Computed values

compound & case & theory & remark & intrinsic coercive field from the path's steepest slope (forward) [MV/cm] & intrinsic coercive field from the path's steepest slope (backward) [MV/cm] \\
\hline
wurtzite AlN co-doped with Mg (16.7% of cation sites) and Ta (8.33% of cation sites) & (0001) film, -1% biaxial strain, Al36Mg8Ta4N48 SQS cell, homogeneous polarization switching via the h-BN-like structure & LDA & the same calculation in r2SCAN+rVV10 missed its lab check; real films switch at far lower fields & 33.0 & 31.4 \\
wurtzite GaN in which Zn replaces 4.17% of the cations and O replaces 4.17% of the anions & zero external stress, single Ga46Zn2N46O2 SQS cell, concerted ferroelectric switching via layered hexagonal geometry & r2SCAN+rVV10 & this method missed its lab check; real films switch at far lower fields & 39.5 & 39.5 \\
Ce-doped o-ZrO2 (Pca2₁) at 12.5% of the cation sites, with the dopants layered in successive adjacent cation planes perpendicular to b & tetragonal-phase-mediated homogeneous ferroelectric switching, Zr28Ce4O64 supercell, zero external stress & GGA-PBEsol & the same calculation in r2SCAN+rVV10 missed its lab check; real films switch at far lower fields & 6.3 & 6.4 \\
wurtzite AlN containing 4.17 at.% dysprosium relative to total cations & zero external stress, single Al46Dy2N48 SQS cell, concerted ferroelectric switching via layered hexagonal geometry & r2SCAN+rVV10 & this method missed its lab check; real films switch at far lower fields & 30.8 & 30.7 \\
Hf0.5Zr0.5O2 (polar orthorhombic Pca2₁) doped with Mg on 3.12% of the cation sublattice and charge-balanced by vacancies on 1.56% of O sites & Zr16Hf15MgO63 SQS (one configuration), (001) film strained biaxially by -1%, collective polarization reversal with role reversal of polar and spacer layers & GGA-PBEsol & the same calculation in r2SCAN+rVV10 missed its lab check; real films switch at far lower fields & 11.2 & 9.7 \\
polar orthorhombic (Pca2_1) ZrO2, Ge on 6.25% of cation sites, dopants filling adjacent cation planes in turn, planes normal to the polar phase's c axis & Pbcm-mediated uniform switching, O displaced through the metal planes, Zr30Ge2O64 supercell, no external stress & GGA-PBEsol & the same calculation in r2SCAN+rVV10 missed its lab check; real films switch at far lower fields & 15.4 & 15.4 \\
Hf0.5Zr0.5O2 (polar orthorhombic Pca2₁) doped with Ca on 3.12% of the cation sublattice and charge-balanced by vacancies on 1.56% of O sites & film orientation (001), biaxial strain -2%, one Zr16Hf15CaO63 SQS, switching path: uniform, via Pbcm, oxygen through the cation planes & r2SCAN+rVV10 & this method missed its lab check; real films switch at far lower fields & 19.0 & 19.7 \\
polar o-Hf0.5Zr0.5O2 (Pca2_1) with a cation sublattice that is 6.25% W and 3.12% vacant, the vacancies compensating the W & unstressed, a single quasi-random Zr15Hf14W2O64 supercell, uniform P reversal in which polar and spacer layers trade places & GGA-PBEsol & the same calculation in r2SCAN+rVV10 missed its lab check; another path to the same state is lower; real films switch at far lower fields & 13.4 & 13.2 \\
HfO2 (polar orthorhombic Pca2₁) doped with Ca on 3.12% of the cation sublattice and charge-balanced by vacancies on 1.56% of O sites & Hf31CaO63 SQS (one configuration), (001) film strained biaxially by -3%, collective polarization reversal with role reversal of polar and spacer layers & GGA-PBEsol & the same calculation in r2SCAN+rVV10 missed its lab check; real films switch at far lower fields & 14.7 & 14.1 \\
wurtzite AlN containing 4.17 at.% scandium relative to total cations & zero external stress, single Al46Sc2N48 SQS cell, concerted ferroelectric switching via layered hexagonal geometry & LDA & the same calculation in r2SCAN+rVV10 missed its lab check; real films switch at far lower fields & 25.3 & 25.4 \\
polar orthorhombic (Pca21) HfO2 with Sr on 3.12% of the cation sites and compensating vacancies on 1.56% of the O sites & (001) film at -2% biaxial strain, one quasi-random Hf31SrO63 cell, uniform polarization reversal with the polar and spacer layers swapping roles & r2SCAN+rVV10 & this method missed its lab check; real films switch at far lower fields & 16.4 & 15.1 \\
polar orthorhombic (Pca21) ZrO2 with Y on 6.25% of the cation sites, Ti on 3.12% of the cation sites and compensating vacancies on 1.56% of the O sites & stress-free, one quasi-random Zr29Y2TiO63 cell, uniform polarization reversal with the polar and spacer layers swapping roles & r²SCAN & the same calculation in r2SCAN+rVV10 missed its lab check; real films switch at far lower fields & 6.5 & 5.0 \\
polar orthorhombic (Pca21) HfO2 with Sc on 12.5% of the cation sites and Ta on 12.5% of the cation sites & stress-free, one quasi-random Hf24Sc4Ta4O64 cell, uniform polarization reversal through the tetragonal structure & GGA-PBEsol & the same calculation in r2SCAN+rVV10 missed its lab check; the tetragonal structure is distorted; real films switch at far lower fields & 17.3 & 18.0 \\
wurtzite GaN containing 50 at.% scandium relative to total cations & (0001) film, +1% biaxial strain, Ga24Sc24N48 SQS cell, homogeneous polarization switching via the h-BN-like structure & r2SCAN+rVV10 & this method missed its lab check; real films switch at far lower fields & 12.8 & 12.6 \\
polar orthorhombic (Pca21) Hf0.5Zr0.5O2 with uncompensated vacancies on 1.56% of the O sites & stress-free, one quasi-random Hf16Zr16O63 cell, uniform polarization reversal with the polar and spacer layers swapping roles & r²SCAN & the same calculation in r2SCAN+rVV10 missed its lab check; real films switch at far lower fields & 13.9 & 12.2 \\
ZrO2 (polar orthorhombic Pca2₁) doped with Sc on 6.25% of the cation sublattice and charge-balanced by vacancies on 1.56% of O sites & zero stress, one Zr30Sc2O63 SQS supercell, coherent switching path through the t-phase & GGA-PBEsol & the same calculation in r2SCAN+rVV10 missed its lab check; real films switch at far lower fields & 8.4 & 7.8 \\